DFT results

According to HSE06, an indium dopant on a zirconium site (In_{Zr}) in monoclinic ZrO₂ (charge 0, spin 1/2, about C1 symmetry, nucleus: O with 2 Zr at 2.02 to 2.15 Å and 1 In at 2.12 Å, 3.04 Å from the atom with the most spin) (remark: a lower, rearranged state exists) has a ¹⁷O isotropic hyperfine coupling constant of -2.16 MHz, an anisotropic ¹⁷O hyperfine coupling constant b (A∥ = a + 2b) of -3.40 MHz, a ¹⁷O NQCC of -2.68 MHz, an EFG asymmetry parameter η of 0.50, a site spin magnetisation (Voronoi-cell integration) of 0.018 electrons and a Np↑ − Np↓ in the atom's PAW sphere of 0.017 electrons. At the PBEsol on HSE06 geometries level, Si on Hf's site next to interstitial Cu in monoclinic HfO2 (P21/c) (charge +2, spin 1/2, about C1 symmetry, nucleus: O with 1 Si at 1.84 Å, 1 Cu at 1.91 Å and 2 Hf at 2.40 to 2.42 Å, 1.91 Å from the atom with the most spin) shows a ¹⁷O isotropic hyperfine coupling constant of -25.1 MHz, an anisotropic ¹⁷O hyperfine coupling constant b (A∥ = a + 2b) of -21.9 MHz, a ¹⁷O NQCC of 4.97 MHz and a site spin magnetisation (Voronoi-cell integration) of 0.130 electrons. According to DD-PBE0 on HSE06 geometries, a complex of a lithium dopant on a magnesium site and a nitrogen dopant on an oxygen site (Li_{Mg}–N_{O}) in B1 MgO (charge +1, spin 1/2, about C1 symmetry, nucleus: O with 6 Mg at 2.09 to 2.14 Å, 2.79 Å from the atom with the most spin) (remark: this charge is never the stable one) has a ¹⁷O isotropic hyperfine coupling constant of -1.06 MHz, an anisotropic ¹⁷O hyperfine coupling constant b (A∥ = a + 2b) of -2.29 MHz, a ¹⁷O NQCC of -0.78 MHz and a site spin magnetisation (Voronoi-cell integration) of 0.011 electrons. According to r2SCAN on HSE06 geometries, Ca on Y's site in cubic Y2O3 (Ia-3) (charge 0, spin 1/2, on the Y site with 6 O at a mean 2.28 Å, about C1 symmetry, nucleus: O with 4 Y at 2.25 to 2.33 Å, 2.84 Å from the atom with the most spin) (remark: a lower, rearranged state exists; in a test radical the isotropic part was over 25% off the all-electron value) has a ¹⁷O isotropic hyperfine coupling constant of -10.6 MHz and an anisotropic ¹⁷O hyperfine coupling constant b (A∥ = a + 2b) of -13.2 MHz. According to HSE06, a complex of an yttrium dopant on an aluminum site and an oxygen self-interstitial (Y_{Al}–Oᵢ) in sapphire (Al₂O₃) (charge +1, spin 1/2, about C1 symmetry, nucleus: O with 3 Al at 1.82 to 1.95 Å and 1 Y at 2.08 Å, 2.38 Å from the atom with the most spin) has a ¹⁷O isotropic hyperfine coupling constant of -5.92 MHz, an anisotropic ¹⁷O hyperfine coupling constant b (A∥ = a + 2b) of -4.77 MHz, a ¹⁷O NQCC of 2.89 MHz, an EFG asymmetry parameter η of 0.88, a site spin magnetisation (Voronoi-cell integration) of 0.024 electrons and an atomic s spin population ρs (PAW sphere) of 0.001 electrons. According to r2SCAN on HSE06 geometries, a complex of an iron dopant on a gallium site and a magnesium dopant on a gallium site (Fe_{Ga}–Mg_{Ga}) in β-Ga₂O₃ (C2/m) (charge +1, spin 3/2, on the Ga site with 6 O at a mean 2.00 Å and the Ga site with 6 O at a mean 2.00 Å, about C1 symmetry, nucleus: O with 1 Fe at 1.91 Å and 3 Ga at 1.92 to 2.20 Å, 1.91 Å from the atom with the most spin) (remark: the ground state is unsure; in a test radical the isotropic part was over 25% off the all-electron value) has a ¹⁷O isotropic hyperfine coupling constant of -1.65 MHz and an anisotropic ¹⁷O hyperfine coupling constant b (A∥ = a + 2b) of 3.46 MHz. According to DD-PBE0 on HSE06 geometries, a copper dopant on a hafnium site (Cu_{Hf}) in zircon-type HfSiO₄ (charge 0, spin 3/2, about Cs symmetry, nucleus: O with 1 Si at 1.63 Å, 1 Cu at 1.99 Å and 1 Hf at 2.14 Å, 1.99 Å from the atom with the most spin, mean of 2 alike) (remark: a lower, rearranged state exists; the ground state is unsure) has a ¹⁷O isotropic hyperfine coupling constant of -20.0 MHz, an anisotropic ¹⁷O hyperfine coupling constant b (A∥ = a + 2b) of -14.3 MHz, a ¹⁷O NQCC of 5.61 MHz and a site spin magnetisation (Voronoi-cell integration) of 0.240 electrons. At the PBEsol on HSE06 geometries level, a complex of a silicon dopant on a lanthanum site and an oxygen self-interstitial (Si_{La}–Oᵢ) in hexagonal La₂O₃ (charge 0, spin 1/2, about C1 symmetry, nucleus: O with 1 Si at 1.65 Å and 3 La at 2.59 to 3.15 Å, part of the defect, 2.2 Å from the atom with the most spin) (remark: this charge is never the stable one) shows a ¹⁷O isotropic hyperfine coupling constant of -45.8 MHz, an anisotropic ¹⁷O hyperfine coupling constant b (A∥ = a + 2b) of -62.9 MHz, a ¹⁷O NQCC of -5.43 MHz and a site spin magnetisation (Voronoi-cell integration) of 0.398 electrons. According to HSE06, Mn on Ti's site in tetragonal SrTiO3 (I4/mcm) (charge -2, spin 5/2, about Ci symmetry, nucleus: O with 1 Ti at 1.81 Å, 1 Mn at 2.08 Å and 4 Sr at 2.66 to 2.85 Å, 2.08 Å from the atom with the most spin, mean of 6 alike) (remark: some of the distortion may be the host's own) has a ¹⁷O isotropic hyperfine coupling constant of -9.73 MHz, an anisotropic ¹⁷O hyperfine coupling constant b (A∥ = a + 2b) of -0.98 MHz, a site spin magnetisation (Voronoi-cell integration) of 0.043 electrons, an atomic s spin population ρs (PAW sphere) of 0.005 electrons and a Np↑ − Np↓ in the atom's PAW sphere of 0.012 electrons. According to r2SCAN on HSE06 geometries, a complex of a carbon dopant on a silicon site and the lithium interstitial (C_{Si}–Liᵢ) in low quartz (SiO₂) (charge 0, spin 1/2, about C1 symmetry, nucleus: O with 1 C at 1.40 Å, 1 Si at 1.66 Å and 1 Li at 1.98 Å, 1.4 Å from the atom with the most spin) (remark: in a test radical the isotropic part was over 25% off the all-electron value) has a ¹⁷O isotropic hyperfine coupling constant of -28.9 MHz and an anisotropic ¹⁷O hyperfine coupling constant b (A∥ = a + 2b) of -13.9 MHz. According to DD-PBE0 on HSE06 geometries, a complex of an aluminum dopant on a hafnium site and a titanium dopant on a hafnium site (Al_{Hf}–Ti_{Hf}) in ordered Hf₀.₅Zr₀.₅O₂ (Pc) (polar orthorhombic phase, Hf and Zr in alternate (001) planes, charge -2, spin 1/2, about C1 symmetry, nucleus: O with 1 Ti at 1.98 Å and 2 Zr at 2.04 to 2.16 Å, 1.98 Å from the atom with the most spin) has a ¹⁷O isotropic hyperfine coupling constant of 3.56 MHz, an anisotropic ¹⁷O hyperfine coupling constant b (A∥ = a + 2b) of -0.68 MHz, a ¹⁷O NQCC of 1.49 MHz and a site spin magnetisation (Voronoi-cell integration) of -0.002 electrons. At the HSE06 level, N on O's site next to Na on Zn's site in wurtzite ZnO (P63mc) (charge +2, spin 1, about C1 symmetry, nucleus: O with 1 N at 1.25 Å, 1 Zn at 2.11 Å and 1 Na at 2.21 Å, 1.25 Å from the atom with the most spin) shows a ¹⁷O isotropic hyperfine coupling constant of -28.0 MHz, an anisotropic ¹⁷O hyperfine coupling constant b (A∥ = a + 2b) of 28.2 MHz, a ¹⁷O NQCC of -7.13 MHz, an EFG asymmetry parameter η of 0.17, a site spin magnetisation (Voronoi-cell integration) of 0.602 electrons and an atomic s spin population ρs (PAW sphere) of 0.010 electrons. According to PBEsol on HSE06 geometries, N on O's site next to Zn on Sn's site in rutile SnO2 (P42/mnm) (charge +2, spin 1/2, about C1 symmetry, nucleus: O with 1 N at 1.35 Å and 2 Sn at 2.14 to 2.30 Å, 1.35 Å from the atom with the most spin) has a ¹⁷O isotropic hyperfine coupling constant of -11.9 MHz, an anisotropic ¹⁷O hyperfine coupling constant b (A∥ = a + 2b) of -32.2 MHz, a ¹⁷O NQCC of -10.5 MHz and a site spin magnetisation (Voronoi-cell integration) of 0.191 electrons. At the DD-PBE0 on HSE06 geometries level, B on C's site next to O on C's site in C (Fd-3m) (charge -2, spin 1/2, about C1 symmetry, nucleus: O with 1 C at 1.34 Å and 1 B at 1.44 Å, part of the defect, 1.99 Å from the atom with the most spin) shows a ¹⁷O isotropic hyperfine coupling constant of -82.9 MHz, an anisotropic ¹⁷O hyperfine coupling constant b (A∥ = a + 2b) of -19.4 MHz, a ¹⁷O NQCC of -10.4 MHz and a site spin magnetisation (Voronoi-cell integration) of 0.121 electrons. According to PBEsol on HSE06 geometries, N on O's site next to N on O's site in alpha-quartz GeO2 (P3121) (charge -1, spin 1/2, about C1 symmetry, nucleus: O with 2 Ge at 1.73 to 1.77 Å, 2.91 Å from the atom with the most spin) (remark: this charge is never the stable one) has a ¹⁷O isotropic hyperfine coupling constant of -4.23 MHz, an anisotropic ¹⁷O hyperfine coupling constant b (A∥ = a + 2b) of -3.40 MHz, a ¹⁷O NQCC of -7.50 MHz and a site spin magnetisation (Voronoi-cell integration) of 0.020 electrons. At the DD-PBE0 on HSE06 geometries level, a complex of a magnesium dopant on an indium site and a zinc dopant on an indium site (Mg_{In}–Zn_{In}) in bixbyite In₂O₃ (Ia3̄) (charge -1, spin 1/2, on the In site with 6 O at a mean 2.18 Å and the In site with 6 O at a mean 2.19 Å, about C1 symmetry, nucleus: O with 2 In at 2.17 to 2.26 Å and 1 Mg at 2.18 Å, with the most spin) (remark: this charge is never the stable one) shows a ¹⁷O isotropic hyperfine coupling constant of -45.9 MHz, an anisotropic ¹⁷O hyperfine coupling constant b (A∥ = a + 2b) of -126 MHz, a ¹⁷O NQCC of -14.0 MHz and a site spin magnetisation (Voronoi-cell integration) of 0.854 electrons.